DFT results

Q: What does r2SCAN meta-GGA give for N on O's site in amorphous In-Ga-Zn oxide (In:Ga:Zn = 2:2:1) (at an O site originally bonded to Ga at 1.83 Å, Zn at 1.99 Å, In at 2.18 Å, Fermi level at the conduction band minimum, against ½N2 and ½O2) (remark: a learned potential made the glass; not checked against measurements, and a related check on crystals missed; one site in one model)?
A: The formation energy (charge +1) is 5.58 eV and the formation energy (charge -1) is 4.35 eV.

Q: What does optB88-vdW//rev-vdW-DF2 give for adsorbed SiF2CH3 on Ru(0001) (remark: the same calculation in rev-vdW-DF2 missed its lab check)?
A: The formation energy (against CH4(g), SiH4(g), HF(g) and H2(g)) is -3.63 eV.